Relaxed structures from a DFT study of In on Si's site near the interface of pseudomorphic Si0.75Ge0.25 on Si(001)

They can include metastable forms and reference structures, such as a clean host or a free molecule. Learned potentials proposed many of the starting structures, and made any amorphous part.

A periodic cell (Ge30InSi209, charge -1), relaxed in r2SCAN:
240
Lattice="12.174 0 0 0 12.174 0 0 0 32.9198" pbc="T T T"
Si 7.914 0.602 0.693
Si 11.562 1.857 0.699
Si 3.037 3.034 0.717
Si 6.679 4.289 0.695
Ge 10.342 5.479 0.719
Si 1.828 6.687 0.714
Si 5.468 7.927 0.711
Ge 9.121 9.139 0.719
Ge 0.628 10.312 0.696
Si 4.268 11.567 0.719
Ge 0.012 0.028 2.092
Si 3.659 1.217 2.084
Ge 7.309 2.446 2.087
Si 10.966 3.637 2.109
Si 2.406 4.853 2.066
Si 6.103 6.11 2.059
Si 9.749 7.312 2.123
Si 1.229 8.483 2.111
Si 4.856 9.741 2.091
Si 8.473 10.982 2.091
Ge 4.247 5.499 3.442
Si 7.909 6.712 3.439
Si 1.863 0.612 3.47
Si 5.468 1.8 3.464
Si 9.161 3.033 3.479
Si 0.601 4.278 3.462
Si 11.579 7.898 3.478
Si 3.039 9.138 3.468
Si 6.671 10.356 3.462
Ge 10.307 11.57 3.499
Si 6.088 0.005 4.84
Si 3.611 7.322 4.843
Si 7.295 8.519 4.79
Si 10.973 9.712 4.831
Si 2.465 10.975 4.827
Si 9.72 1.246 4.894
Ge 1.209 2.437 4.868
Ge 4.868 3.629 4.877
Ge 8.531 4.881 4.854
Si 0.004 6.081 4.857
Si 7.888 0.641 6.222
Si 1.822 6.686 6.225
Ge 5.48 7.889 6.204
Ge 9.134 9.08 6.201
Ge 0.619 10.368 6.224
Si 4.261 11.615 6.2
Si 11.536 1.826 6.268
Si 3.028 3.053 6.282
Si 6.706 4.255 6.261
Si 10.381 5.468 6.251
Si 12.172 0.028 7.641
Si 3.653 1.227 7.613
Si 7.303 2.441 7.616
Si 10.961 3.652 7.633
Si 2.429 4.881 7.622
Si 6.082 6.058 7.62
Si 9.723 7.251 7.618
Si 1.208 8.5 7.585
Ge 4.88 9.787 7.6
Ge 8.536 10.974 7.609
Si 1.834 0.629 8.986
Si 5.472 1.857 8.97
Si 9.13 3.03 8.987
Si 0.613 4.268 8.998
Si 4.264 5.454 8.981
Si 7.904 6.651 8.972
Ge 11.555 7.915 9.003
Ge 3.005 9.145 9.001
Si 6.71 10.356 8.998
Si 10.372 11.569 9.016
Si 8.497 4.843 10.344
Ge 6.106 0.03 10.365
Si 9.726 1.206 10.354
Si 1.252 2.453 10.351
Si 4.872 3.654 10.367
Si 0.026 6.076 10.384
Ge 3.66 7.271 10.408
Ge 7.314 8.505 10.374
Si 10.951 9.761 10.409
Si 2.377 10.987 10.373
Ge 11.585 1.784 11.725
Si 3.051 3.067 11.738
Si 6.701 4.252 11.735
Ge 10.322 5.509 11.735
Si 7.938 0.633 11.769
Si 1.809 6.673 11.79
Si 5.5 7.875 11.793
Si 9.136 9.158 11.776
Si 0.606 10.341 11.767
Ge 4.221 11.577 11.761
Si 3.619 1.26 13.123
Si 7.321 2.454 13.123
Si 2.45 4.862 13.142
Si 6.115 6.054 13.135
Si 9.706 7.34 13.145
Si 1.237 8.523 13.123
Si 8.508 10.979 13.13
Ge 10.949 3.638 13.153
Ge 4.872 9.709 13.186
Si 0.007 12.136 13.156
Si 1.843 0.592 14.487
Ge 5.477 1.825 14.521
Si 9.092 3.075 14.533
Si 0.633 4.237 14.493
Si 4.292 5.466 14.495
Si 7.908 6.705 14.525
Ge 11.559 7.949 14.519
Si 6.728 10.355 14.548
Si 10.324 11.566 14.486
Si 3.013 9.099 14.556
Ge 9.72 1.226 15.905
Ge 1.23 2.416 15.911
Si 4.872 3.674 15.915
Si 8.515 4.893 15.909
Ge 0.019 6.04 15.897
Si 3.678 7.261 15.873
Si 7.313 8.523 15.91
Si 10.926 9.804 15.891
Si 2.431 10.971 15.868
Si 6.082 12.146 15.924
Si 1.906 6.579 17.216
Si 0.566 10.486 17.179
Si 7.883 0.597 17.3
Si 11.546 1.869 17.316
Si 3.088 3.01 17.301
Si 6.694 4.271 17.275
Si 10.322 5.494 17.294
Si 5.476 7.908 17.265
Si 9.136 9.139 17.278
Si 4.254 11.526 17.271
Si -0.001 0.043 18.634
Si 3.676 1.18 18.64
Si 7.297 2.441 18.643
Si 2.445 4.82 18.64
Si 6.057 6.082 18.642
In 1.22 8.536 18.639
Si 10.934 3.685 18.658
Si 9.694 7.308 18.662
Si 4.911 9.733 18.656
Si 8.544 10.962 18.653
Si 1.838 0.604 20.003
Si 5.482 1.823 20.012
Si 9.12 3.042 20.014
Si 0.601 4.271 20.008
Si 4.242 5.479 20.012
Si 7.872 6.69 20.002
Si 6.728 10.352 20.005
Si 10.371 11.562 20.006
Si 11.445 7.874 20.094
Si 3.168 9.174 20.101
Si 9.741 1.21 21.368
Si 1.217 2.436 21.36
Si 4.866 3.655 21.369
Si 8.512 4.871 21.372
Si 12.145 6.073 21.399
Si 3.681 7.308 21.401
Si 7.301 8.521 21.379
Si 10.926 9.735 21.399
Si 2.468 10.978 21.4
Si 6.094 12.172 21.373
Si 7.916 0.606 22.736
Si 11.567 1.823 22.728
Si 3.039 3.05 22.73
Si 6.692 4.259 22.737
Si 1.821 6.704 22.725
Si 0.612 10.345 22.722
Si 10.338 5.451 22.755
Si 5.494 7.899 22.762
Si 9.111 9.145 22.76
Si 4.271 11.597 22.76
Si 3.659 1.241 24.112
Si 7.305 2.433 24.096
Si 10.947 3.633 24.11
Si 2.431 4.879 24.088
Si 6.103 6.08 24.116
Si 9.737 7.3 24.096
Si 1.216 8.525 24.093
Si 4.87 9.744 24.096
Si 8.504 10.962 24.118
Si 0 12.168 24.087
Si 1.823 0.615 25.453
Si 5.482 1.84 25.468
Si 9.126 3.03 25.469
Si 0.608 4.262 25.453
Si 4.259 5.48 25.454
Si 7.925 6.689 25.471
Si 11.564 7.913 25.453
Si 3.041 9.136 25.452
Si 6.682 10.353 25.472
Si 10.347 11.566 25.457
Si 6.076 0.006 26.827
Si 9.736 1.21 26.829
Si 1.216 2.439 26.817
Si 4.871 3.662 26.824
Si 8.526 4.861 26.828
Si -0.001 6.088 26.816
Si 3.651 7.309 26.81
Si 7.305 8.521 26.819
Si 10.955 9.739 26.815
Si 2.433 10.962 26.813
Si 7.905 0.606 28.184
Si 11.566 1.832 28.181
Si 3.044 3.047 28.178
Si 6.694 4.264 28.185
Si 10.35 5.474 28.181
Si 1.827 6.7 28.172
Si 5.477 7.912 28.172
Si 9.13 9.134 28.179
Si 0.609 10.351 28.173
Si 4.251 11.571 28.183
Si 0.004 0.003 29.535
Si 3.648 1.225 29.544
Si 7.297 2.433 29.543
Si 10.958 3.654 29.549
Si 2.436 4.876 29.534
Si 6.079 6.089 29.539
Si 9.734 7.302 29.533
Si 1.22 8.527 29.534
Si 4.87 9.738 29.529
Si 8.519 10.958 29.543
Si 1.824 0.612 30.903
Si 5.472 1.829 30.91
Si 9.124 3.042 30.901
Si 0.617 4.267 30.9
Si 4.255 5.482 30.905
Si 7.903 6.701 30.892
Si 11.563 7.911 30.884
Si 3.051 9.127 30.895
Si 6.688 10.35 30.896
Si 10.35 11.575 30.893
Si 8.494 4.87 32.245
Si 10.953 9.738 32.227
Si 2.471 10.962 32.246
Si 9.741 1.221 32.266
Si 1.218 2.44 32.263
Si 4.855 3.656 32.27
Si 0.018 6.1 32.252
Si 3.648 7.307 32.272
Si 7.274 8.518 32.25
Si 6.085 12.173 32.265

A periodic cell (Ge30InSi209, net moment 1 μB), relaxed in r2SCAN:
240
Lattice="12.174 0 0 0 12.174 0 0 0 32.9198" pbc="T T T"
Si 7.913 0.601 0.693
Si 11.562 1.856 0.699
Si 3.037 3.033 0.717
Si 6.679 4.288 0.695
Ge 10.342 5.477 0.719
Si 1.828 6.686 0.713
Si 5.468 7.926 0.711
Ge 9.12 9.137 0.718
Ge 0.627 10.311 0.696
Si 4.268 11.566 0.72
Ge 0.012 0.028 2.091
Si 3.659 1.217 2.084
Ge 7.309 2.446 2.086
Si 10.967 3.637 2.109
Si 2.406 4.853 2.065
Si 6.104 6.111 2.06
Si 9.749 7.313 2.122
Si 1.229 8.483 2.111
Si 4.856 9.741 2.091
Si 8.473 10.981 2.091
Ge 4.248 5.501 3.441
Si 7.91 6.715 3.439
Si 1.863 0.614 3.469
Si 5.469 1.802 3.463
Si 9.162 3.034 3.478
Si 0.602 4.28 3.462
Si 11.58 7.9 3.477
Si 3.039 9.14 3.468
Si 6.671 10.358 3.462
Ge 10.307 11.572 3.498
Si 6.088 0.008 4.84
Si 3.611 7.325 4.842
Si 7.296 8.524 4.791
Si 10.973 9.716 4.83
Si 2.465 10.979 4.826
Si 9.721 1.249 4.893
Ge 1.209 2.44 4.866
Ge 4.868 3.632 4.876
Ge 8.532 4.885 4.853
Si 0.004 6.085 4.857
Si 7.889 0.647 6.221
Si 10.382 5.473 6.249
Si 1.823 6.691 6.225
Ge 5.481 7.894 6.202
Ge 9.136 9.087 6.202
Ge 0.62 10.373 6.223
Si 4.261 11.621 6.2
Si 11.537 1.831 6.267
Si 3.029 3.058 6.279
Si 6.707 4.261 6.259
Si -0.001 0.035 7.64
Si 3.653 1.234 7.613
Si 7.304 2.448 7.615
Si 10.961 3.658 7.631
Si 2.43 4.887 7.62
Si 6.083 6.065 7.618
Si 9.724 7.258 7.616
Si 1.209 8.508 7.584
Ge 4.881 9.793 7.598
Ge 8.538 10.983 7.611
Si 1.834 0.637 8.985
Si 5.473 1.865 8.969
Si 9.132 3.038 8.986
Si 0.614 4.276 8.995
Si 4.266 5.461 8.979
Si 7.907 6.658 8.97
Ge 11.556 7.923 9
Ge 3.008 9.153 8.999
Si 6.711 10.363 8.996
Si 10.376 11.58 9.018
Si 8.497 4.851 10.342
Ge 6.107 0.039 10.362
Si 9.728 1.22 10.358
Si 1.253 2.464 10.351
Si 4.874 3.664 10.366
Si 0.028 6.085 10.381
Ge 3.661 7.279 10.404
Ge 7.315 8.513 10.371
Si 10.951 9.77 10.407
Si 2.377 10.997 10.372
Ge 11.591 1.799 11.729
Si 3.054 3.076 11.736
Si 6.703 4.26 11.734
Ge 10.325 5.517 11.732
Si 7.938 0.641 11.767
Si 1.812 6.683 11.787
Si 5.503 7.882 11.788
Si 9.137 9.167 11.774
Si 0.607 10.351 11.764
Ge 4.223 11.586 11.757
Si 3.62 1.271 13.122
Si 7.323 2.463 13.121
Si 2.453 4.876 13.143
Si 6.119 6.064 13.133
Si 9.705 7.348 13.14
Si 1.239 8.534 13.12
Si 8.506 10.988 13.126
Ge 10.953 3.659 13.162
Ge 4.874 9.718 13.181
Si 0.007 12.147 13.156
Si 1.844 0.602 14.482
Ge 5.481 1.83 14.518
Si 9.095 3.082 14.533
Si 0.647 4.252 14.503
Si 4.299 5.468 14.492
Si 7.914 6.71 14.523
Ge 11.561 7.959 14.512
Si 3.017 9.109 14.55
Si 6.73 10.36 14.545
Si 10.323 11.574 14.481
Ge 9.717 1.231 15.904
Ge 1.23 2.425 15.916
Si 4.876 3.681 15.917
Si 8.516 4.9 15.909
Ge 0.013 6.068 15.914
Si 3.688 7.274 15.868
Si 7.318 8.529 15.905
Si 10.918 9.812 15.886
Si 2.433 10.982 15.863
Si 6.082 12.152 15.922
Si 1.935 6.569 17.215
Si 0.568 10.487 17.167
Si 7.883 0.598 17.299
Si 11.545 1.865 17.314
Si 3.092 3.014 17.298
Si 6.7 4.272 17.277
Si 10.323 5.493 17.301
Si 5.49 7.908 17.262
Si 9.138 9.14 17.278
Si 4.254 11.533 17.267
Si 12.168 0.041 18.635
Si 3.675 1.184 18.643
Si 7.297 2.44 18.644
Si 6.061 6.082 18.643
In 1.2 8.544 18.639
Si 4.912 9.735 18.646
Si 10.933 3.681 18.662
Si 2.448 4.821 18.655
Si 9.69 7.309 18.664
Si 8.539 10.962 18.651
Si 1.836 0.599 19.999
Si 5.484 1.818 20.013
Si 9.12 3.037 20.016
Si 0.599 4.264 20.012
Si 4.255 5.468 20.018
Si 7.875 6.685 20.008
Si 6.728 10.347 20.008
Si 10.367 11.556 20.007
Si 11.445 7.866 20.102
Si 3.189 9.15 20.098
Si 9.737 1.205 21.369
Si 1.215 2.429 21.363
Si 4.87 3.644 21.376
Si 8.512 4.866 21.376
Si 12.143 6.064 21.406
Si 3.68 7.291 21.408
Si 7.296 8.515 21.381
Si 10.917 9.733 21.403
Si 2.449 10.962 21.386
Si 6.09 12.165 21.372
Si 7.914 0.597 22.738
Si 11.564 1.814 22.73
Si 3.038 3.041 22.731
Si 6.694 4.251 22.741
Si 1.819 6.693 22.732
Si 0.607 10.333 22.725
Si 4.266 11.577 22.749
Si 10.336 5.443 22.76
Si 5.497 7.892 22.768
Si 9.107 9.135 22.764
Si 3.651 1.225 24.105
Si 7.303 2.424 24.098
Si 10.945 3.625 24.113
Si 2.43 4.868 24.092
Si 6.101 6.071 24.119
Si 9.734 7.293 24.1
Si 1.213 8.516 24.096
Si 4.864 9.735 24.098
Si 8.499 10.955 24.119
Si 12.17 12.161 24.089
Si 1.82 0.605 25.453
Si 5.478 1.825 25.463
Si 9.124 3.021 25.471
Si 0.606 4.253 25.455
Si 4.258 5.471 25.457
Si 7.924 6.682 25.474
Si 11.562 7.905 25.457
Si 3.038 9.128 25.456
Si 6.679 10.346 25.474
Si 10.345 11.557 25.459
Si 9.734 1.202 26.83
Si 1.214 2.431 26.818
Si 4.867 3.65 26.821
Si 8.524 4.854 26.829
Si 12.171 6.08 26.818
Si 3.648 7.301 26.813
Si 7.302 8.514 26.821
Si 10.953 9.732 26.817
Si 2.429 10.955 26.815
Si 6.072 12.172 26.828
Si 7.904 0.599 28.185
Si 11.565 1.824 28.182
Si 3.042 3.04 28.178
Si 6.691 4.254 28.183
Si 10.349 5.467 28.182
Si 1.825 6.694 28.174
Si 5.475 7.905 28.174
Si 9.128 9.128 28.18
Si 0.607 10.345 28.175
Si 4.249 11.564 28.185
Si 3.646 1.219 29.545
Si 7.296 2.427 29.543
Si 10.957 3.648 29.549
Si 2.434 4.87 29.535
Si 6.076 6.081 29.538
Si 9.732 7.297 29.533
Si 1.218 8.521 29.535
Si 4.868 9.732 29.531
Si 8.517 10.953 29.544
Si 0.002 12.171 29.536
Si 1.824 0.608 30.904
Si 5.471 1.825 30.91
Si 9.123 3.038 30.901
Si 0.616 4.263 30.9
Si 4.254 5.478 30.905
Si 7.901 6.695 30.891
Si 11.562 7.907 30.884
Si 3.05 9.123 30.895
Si 6.687 10.346 30.897
Si 10.349 11.572 30.893
Si 8.494 4.866 32.245
Si 7.273 8.514 32.25
Si 10.952 9.735 32.227
Si 2.47 10.959 32.247
Si 9.741 1.218 32.266
Si 1.218 2.437 32.263
Si 4.855 3.653 32.27
Si 0.017 6.097 32.251
Si 3.647 7.303 32.272
Si 6.084 12.17 32.265

A periodic cell (Ge30InSi209, charge +1), relaxed in r2SCAN:
240
Lattice="12.174 0 0 0 12.174 0 0 0 32.9198" pbc="T T T"
Si 7.914 0.6 0.692
Si 11.562 1.855 0.698
Si 3.037 3.033 0.717
Si 6.679 4.287 0.695
Ge 10.342 5.476 0.718
Si 1.828 6.685 0.713
Si 5.467 7.925 0.711
Ge 9.12 9.135 0.717
Ge 0.627 10.31 0.695
Si 4.268 11.565 0.72
Ge 0.011 0.028 2.09
Si 3.658 1.218 2.083
Ge 7.308 2.447 2.086
Si 10.966 3.638 2.108
Si 2.405 4.854 2.065
Si 6.103 6.112 2.06
Si 9.749 7.313 2.121
Si 1.228 8.484 2.11
Si 4.855 9.741 2.09
Si 8.472 10.981 2.089
Ge 4.249 5.502 3.441
Si 7.912 6.716 3.439
Si 1.864 0.614 3.468
Si 5.47 1.803 3.463
Si 9.163 3.035 3.477
Si 0.603 4.281 3.461
Si 11.581 7.9 3.476
Si 3.039 9.141 3.467
Si 6.671 10.359 3.461
Ge 10.307 11.572 3.496
Si 6.088 0.01 4.84
Si 3.61 7.327 4.841
Si 7.295 8.528 4.792
Si 10.973 9.718 4.829
Si 2.464 10.98 4.825
Si 9.721 1.251 4.891
Ge 1.209 2.442 4.864
Ge 4.868 3.634 4.875
Ge 8.532 4.887 4.852
Si 0.004 6.087 4.856
Si 7.89 0.648 6.22
Si 10.384 5.474 6.247
Si 1.824 6.694 6.224
Ge 5.482 7.894 6.2
Ge 9.138 9.09 6.202
Ge 0.621 10.375 6.222
Si 4.261 11.623 6.199
Si 11.538 1.833 6.264
Si 3.03 3.059 6.278
Si 6.709 4.262 6.258
Si -0.001 0.038 7.639
Si 3.653 1.238 7.612
Si 7.305 2.452 7.615
Si 10.962 3.661 7.629
Si 2.429 4.89 7.619
Si 6.083 6.068 7.617
Si 9.724 7.261 7.615
Si 1.208 8.511 7.583
Ge 4.88 9.796 7.596
Ge 8.539 10.989 7.612
Si 1.836 0.638 8.984
Si 5.475 1.867 8.967
Si 9.135 3.04 8.985
Si 0.616 4.278 8.993
Si 4.268 5.461 8.977
Si 7.909 6.659 8.969
Ge 11.558 7.925 8.999
Ge 3.01 9.155 8.998
Si 6.713 10.364 8.994
Si 10.38 11.584 9.019
Si 8.498 4.854 10.342
Ge 6.107 0.043 10.36
Si 9.729 1.227 10.36
Si 1.254 2.468 10.351
Si 4.876 3.667 10.366
Si 0.029 6.088 10.38
Ge 3.662 7.282 10.403
Ge 7.315 8.515 10.37
Si 10.951 9.773 10.407
Si 2.377 11 10.372
Ge 11.596 1.803 11.731
Si 3.057 3.077 11.734
Si 6.706 4.26 11.733
Ge 10.33 5.519 11.73
Si 7.94 0.642 11.764
Si 1.815 6.685 11.785
Si 5.506 7.882 11.786
Si 9.139 9.168 11.772
Si 0.608 10.353 11.762
Ge 4.227 11.586 11.755
Si 3.622 1.275 13.122
Si 7.324 2.465 13.12
Si 2.455 4.88 13.143
Si 6.122 6.067 13.133
Si 9.706 7.35 13.139
Si 1.24 8.537 13.119
Si 8.505 10.99 13.125
Ge 10.954 3.668 13.168
Ge 4.875 9.72 13.179
Si 0.007 12.151 13.156
Si 1.848 0.602 14.479
Ge 5.485 1.828 14.517
Si 9.098 3.081 14.534
Si 0.656 4.255 14.508
Si 4.305 5.465 14.491
Si 7.92 6.709 14.523
Ge 11.565 7.96 14.51
Si 3.02 9.109 14.547
Si 6.732 10.358 14.543
Si 10.324 11.574 14.479
Ge 9.717 1.231 15.905
Ge 1.231 2.427 15.919
Si 4.879 3.681 15.918
Si 8.518 4.9 15.91
Ge 0.013 6.08 15.923
Si 3.694 7.277 15.866
Si 7.322 8.529 15.903
Si 10.916 9.813 15.885
Si 2.435 10.984 15.862
Si 6.083 12.152 15.921
Si 1.952 6.561 17.216
Si 0.572 10.484 17.163
Si 7.885 0.595 17.299
Si 11.547 1.86 17.313
Si 3.098 3.01 17.297
Si 6.705 4.268 17.278
Si 10.326 5.488 17.305
Si 5.498 7.904 17.262
Si 9.142 9.137 17.28
Si 4.257 11.532 17.266
Si 12.165 0.037 18.637
Si 3.676 1.182 18.645
Si 7.298 2.437 18.646
Si 6.062 6.079 18.645
In 1.189 8.543 18.636
Si 4.913 9.732 18.642
Si 10.934 3.676 18.665
Si 2.45 4.817 18.662
Si 9.689 7.307 18.667
Si 8.537 10.958 18.651
Si 1.837 0.594 19.997
Si 5.486 1.812 20.014
Si 9.121 3.031 20.017
Si 0.6 4.256 20.014
Si 4.262 5.459 20.022
Si 7.877 6.679 20.011
Si 6.73 10.341 20.011
Si 10.366 11.55 20.008
Si 11.447 7.858 20.107
Si 3.198 9.136 20.096
Si 9.735 1.2 21.371
Si 1.214 2.422 21.365
Si 4.872 3.637 21.38
Si 8.512 4.861 21.379
Si 12.143 6.057 21.41
Si 3.679 7.281 21.411
Si 7.294 8.509 21.383
Si 10.913 9.729 21.406
Si 2.438 10.951 21.378
Si 6.088 12.159 21.372
Si 7.914 0.591 22.739
Si 11.564 1.807 22.731
Si 3.039 3.034 22.732
Si 6.696 4.244 22.744
Si 1.82 6.685 22.736
Si 0.606 10.325 22.727
Si 4.266 11.563 22.744
Si 10.336 5.437 22.763
Si 5.5 7.886 22.771
Si 9.107 9.128 22.767
Si 3.645 1.215 24.101
Si 7.302 2.417 24.1
Si 10.944 3.618 24.115
Si 2.429 4.861 24.095
Si 6.1 6.064 24.121
Si 9.733 7.287 24.102
Si 1.211 8.51 24.098
Si 4.86 9.728 24.099
Si 8.496 10.949 24.12
Si 12.168 12.155 24.09
Si 1.82 0.597 25.454
Si 5.476 1.816 25.46
Si 9.124 3.015 25.472
Si 0.606 4.247 25.457
Si 4.258 5.465 25.459
Si 7.923 6.677 25.476
Si 11.562 7.9 25.459
Si 3.038 9.121 25.458
Si 6.679 10.34 25.475
Si 10.344 11.551 25.46
Si 9.732 1.197 26.831
Si 1.213 2.426 26.818
Si 4.864 3.643 26.819
Si 8.522 4.849 26.829
Si 12.17 6.075 26.819
Si 3.647 7.296 26.814
Si 7.299 8.509 26.822
Si 10.951 9.727 26.819
Si 2.427 10.95 26.816
Si 6.069 12.167 26.828
Si 7.903 0.595 28.185
Si 11.564 1.819 28.182
Si 3.042 3.034 28.178
Si 6.69 4.247 28.182
Si 10.349 5.463 28.183
Si 1.825 6.689 28.175
Si 5.474 7.901 28.175
Si 9.127 9.123 28.181
Si 0.606 10.34 28.176
Si 4.248 11.56 28.186
Si 3.645 1.215 29.546
Si 7.294 2.424 29.543
Si 10.955 3.644 29.548
Si 2.433 4.866 29.535
Si 6.074 6.077 29.536
Si 9.731 7.293 29.534
Si 1.217 8.518 29.535
Si 4.866 9.729 29.532
Si 8.514 10.949 29.544
Si 0.001 12.168 29.537
Si 1.823 0.606 30.904
Si 5.471 1.822 30.91
Si 9.123 3.035 30.9
Si 0.616 4.26 30.899
Si 4.253 5.475 30.905
Si 7.901 6.691 30.89
Si 11.562 7.904 30.885
Si 3.05 9.12 30.896
Si 6.687 10.343 30.898
Si 10.349 11.569 30.893
Si 8.492 4.865 32.244
Si 7.272 8.512 32.248
Si 10.95 9.734 32.227
Si 2.469 10.958 32.246
Si 9.739 1.216 32.265
Si 1.217 2.436 32.263
Si 4.854 3.652 32.27
Si 0.016 6.095 32.251
Si 3.646 7.301 32.271
Si 6.083 12.168 32.265
